Computed values

With HSE06 on r²SCAN geometries, we obtain for an O atom (bonded to 2 In and 2 Zn at 1.89 to 2.45 Å) in amorphous In-Zn-O with In:Zn = 5:1 (quenched sample no. 6, free of defects) (remark: such values missed their lab check; a learned potential made the glass) a ¹⁷O quadrupole coupling C_Q (eQV_zz/h) of 3.46 MHz.
With r²SCAN, we obtain for an O atom (bonded to 3 Ga; 2.94 Å from the defect) at an O vacancy holding one H (charge +1; as H on metal; the missing O was bonded to 2 Ga and 1 Zn; nearest metals Ga at 1.8 Å, Ga at 2.2 Å, Zn at 2.4 Å, Ga at 2.9 Å and Ga at 3.1 Å) in amorphous Ga-Zn oxide (Ga:Zn = 5:1) (remark: such values missed their lab check; a learned potential made the glass) a ¹⁷O quadrupole coupling C_Q (eQV_zz/h) of 5.91 MHz and an asymmetry ηQ of the quadrupole coupling tensor of 0.19.
Calculations on an O atom (bonded to 1 Ga and 2 Zn; 4.00 Å from the defect) at an O vacancy holding two H (charge 0; as two H on metals; the missing O was bonded to 1 Ga and 2 Zn; nearest metals Ga at 1.9 Å, Zn at 1.9 Å, Zn at 2.1 Å, Zn at 3.1 Å and Ga at 3.3 Å) in amorphous indium gallium zinc oxide with an atomic ratio of In:Ga:Zn = 1:1:2 with HSE06 on r²SCAN geometries (remark: such values missed their lab check; a learned potential made the glass) yield a ¹⁷O quadrupole coupling C_Q (eQV_zz/h) of 4.18 MHz.
With HSE06 on r²SCAN geometries, we obtain for an O atom (bonded to 1 In, 1 Ga and 1 Zn; to 1 In, 1 Ga and 2 Zn without the defect; 2.77 Å from the defect) at an O vacancy holding one H (charge +1; as H on metal; the missing O was bonded to 1 In, 2 Ga and 1 Zn; nearest metals Ga at 1.8 Å, In at 2.0 Å, Ga at 2.6 Å, Zn at 3.1 Å and Ga at 3.2 Å) in amorphous indium gallium zinc oxide with an atomic ratio of In:Ga:Zn = 3:2:1 (remark: such values missed their lab check; a learned potential made the glass) a ¹⁷O quadrupole coupling C_Q (eQV_zz/h) of 5.13 MHz.
With r²SCAN, we obtain for an O atom (bonded to 2 In and 2 Zn at 1.97 to 2.24 Å) in amorphous In-Zn-O with In:Zn = 1:1 (quenched sample no. 6, free of defects) (remark: such values missed their lab check; a learned potential made the glass) a ¹⁷O quadrupole coupling C_Q (eQV_zz/h) of 3.25 MHz and an asymmetry ηQ of the quadrupole coupling tensor of 0.89.
Calculations on an O atom (bonded to 2 In, 1 Ga and 1 Zn; 2.69 Å from the defect) at interstitial H (charge +1; as a hydroxyl; nearest metals In at 2.7 Å, Zn at 2.7 Å, Zn at 2.8 Å, In at 2.8 Å and In at 2.9 Å) in amorphous indium gallium zinc oxide with an atomic ratio of In:Ga:Zn = 4:1:1 with LAK on r²SCAN geometries (remark: such values missed their lab check; a learned potential made the glass) yield a ¹⁷O quadrupole coupling C_Q (eQV_zz/h) of -2.84 MHz.
Calculations on an O atom (bonded to 2 In, 1 Ga and 1 Zn; 2.82 Å from the defect) at an O vacancy (charge 0; the missing O was bonded to 1 Ga and 3 Zn; nearest metals Zn at 1.2 Å, Ga at 1.9 Å, Zn at 2.3 Å, Zn at 2.6 Å and Zn at 3.6 Å) in amorphous indium gallium zinc oxide with an atomic ratio of In:Ga:Zn = 2:1:2 with HSE06 on r²SCAN geometries (remark: such values missed their lab check; a learned potential made the glass; the sign means little, as η is near 1) yield a ¹⁷O quadrupole coupling C_Q (eQV_zz/h) of 1.99 MHz.
With LAK on r²SCAN geometries, we obtain for an O atom (bonded to 2 In and 3 Zn; to 1 In and 3 Zn without the defect; 3.81 Å from the defect) at interstitial H (charge -1; as a hydroxyl; nearest metals In at 2.6 Å, Zn at 2.7 Å, In at 2.7 Å, Zn at 2.9 Å and Zn at 2.9 Å) in amorphous In-Zn-O with In:Zn = 1:3 (remark: such values missed their lab check; a learned potential made the glass; it may ionize in a larger cell; metals trap two of the electrons, and in HSE06 such forms are almost never as stable as charge +1; includes a lasting rearrangement of the glass) a ¹⁷O quadrupole coupling C_Q (eQV_zz/h) of -2.76 MHz.
Calculations on an O atom (bonded to 1 Ga and 2 Zn at 1.80 to 1.94 Å) (the higher in coupling of 2 such) in amorphous Ga-Zn-O with Ga:Zn = 1:1 (quenched sample no. 7, free of defects) with HSE06 on r²SCAN geometries (remark: such values missed their lab check; a learned potential made the glass) yield a ¹⁷O quadrupole coupling C_Q (eQV_zz/h) of 4.70 MHz.
Calculations on an O atom (bonded to 1 In, 1 Ga and 1 Zn; 3.99 Å from the defect) at interstitial H (charge -1; as H on metal; nearest metals Zn at 1.7 Å, In at 1.9 Å, Zn at 2.9 Å, Zn at 3.4 Å and Ga at 3.5 Å) in amorphous indium gallium zinc oxide with an atomic ratio of In:Ga:Zn = 2:1:3 with LAK on r²SCAN geometries (remark: such values missed their lab check; a learned potential made the glass; usually not the lowest form at this charge; includes a lasting rearrangement of the glass) yield a ¹⁷O quadrupole coupling C_Q (eQV_zz/h) of 4.23 MHz.
Calculations on an O atom (of a hydroxyl; neighbours In at 2.22 Å (which has 5 O), In at 2.30 Å (5 O), In at 2.44 Å (6 O); H at 0.975 Å; 0.98 Å from the defect) at two interstitial H from a split H2 (charge 0; as one H on metal and a hydroxyl; the metals nearest to either H are Zn at 1.7 Å, In at 2.1 Å, In at 2.6 Å, In at 2.8 Å and In at 2.9 Å) in amorphous In-Zn-O with In:Zn = 2:1 with HSE06 on r²SCAN geometries (remark: such values missed their lab check; a learned potential made the glass) yield a ¹⁷O quadrupole coupling C_Q (eQV_zz/h) of -5.20 MHz and an asymmetry ηQ of the quadrupole coupling tensor of 0.40.
With HSE06 on r²SCAN geometries, we obtain for an O atom (bonded to 4 Zn at 1.94 to 1.96 Å) in amorphous Ga-Zn oxide (Ga:Zn = 1:5) (defect-free, quenched sample 6) (remark: such values missed their lab check; a learned potential made the glass) a ¹⁷O quadrupole coupling C_Q (eQV_zz/h) of -1.73 MHz.